Computed values

compound & symmetry & system & functional & remark & electron band mass [m_e] \\
\hline
ordered W0.5Mo0.5Se2 & - & 2D sheet, in the unit cell of WMoS4 & DFT-PBE & - & 0.61 \\
SiSn & F-43m & - & WC & - & 0.13 \\
BiLiO2 & R-3m, rhombohedral & - & DFT-PBEsol & - & 0.37 \\
ordered Mg0.25Zn0.75Se & Pm, monoclinic & - & DFT-PBEsol & - & 0.11 \\
InN3Sc2 & Immm, orthorhombic & - & DFT-PBE & - & 0.42 \\
Nb2O10TaV & Pm, monoclinic & at 4.5 GPa & DFT-r2SCAN & doubtful & 1.35 \\
Sr3SO6 & - & sheet & DFT (LDA) & - & 0.61 \\
Al2GaSb3 & P3m1, trigonal & - & GLLB-SC & - & 0.06 \\